Task: estimate the DFT-r2SCAN result for the (001) ZrTi3Cu2 surface [P4mm, #99] (terminated by Cu over Ti and, on the other side, terminated by Zr over Ti).
Answer: surface energy γ̄ (mean of top and bottom surfaces) 1.79 J m-2 and mean direction-averaged surface stress (tensile positive) 1.5 N/m

Q: What does r²SCAN+rVV10 with HSE06 band edges give for a substitutional N impurity at the Se site in BaAg2GeSe4 [I222, #23] (in the growth that favours it most)?
A: The charge-state 0 formation energy (E_F at the VB maximum) is 3.07 eV and the charge-state -1 formation energy (E_F at the VB maximum) is 3.11 eV.

Q: What does DFT-HSE06 give for the Mg–Al complex (Mg_Zn–Al_Ga) in InGaZnO4 [P2/m, #10] (an ordered alloy)?
A: The E_bind for p-type limit, E_F = E_v (positive means attraction) is 0.01 eV, the E_bind for E_F = E_v + E_g/2 (positive means attraction) is 0.01 eV, the E_bind for n-type limit, E_F = E_c (positive means attraction) is 0.01 eV and the E_bind for neutral pair from neutral constituents (positive means attraction) is 0.01 eV.

Q: What does r²SCAN+rVV10 give for the (0001) surface of In2HfF6 [P-3m1] (ending in In over 3 F)?
A: The energy per unit area to cleave the crystal is 18.6 meV/Å^2 and the mean in-plane tensile surface stress is -0.1 N/m.